First-principles data

[B3LYP-D4/C-PCM] third transition state in the aqueous oxidation of the Si-P bond of Si(OH)3-PH2 (a cluster model of phosphorus-doped silicon) by HO2⁻, 3 further explicit waters, etchant at 1 mol/L, multistep oxidation; at this point: P-O forms and O-O breaks: internuclear distance of the scissile Si–P bond to the leaving group = 5.057 angstrom, imaginary frequency magnitude = 500 cm^-1